DFT results

hydroxylated (-111) surface of monoclinic HfO2 with 2.3 terminal and 2.3 bridging OH groups per nm², surface Hf atom (bonded to 7 O; 1.9 Å below the adsorbate-free surface's top heavy atom) beside reacted F2 (split into 2 × F (on Hf)), adsorbate coverage of 0.76 per nm²
functional: PBEsol ΔSCF on r2SCAN+rVV10 geometries
remark: its lab check passed, but had no case like this; its calibration, in a metal, may not carry over; other products may be lower; less sure for a transition metal in a compound
Hf 4f7/2 core-electron binding energy (CEBE) from the adsorbate-free substrate's vacuum level on a scale anchored to one measured line: 21.23 eV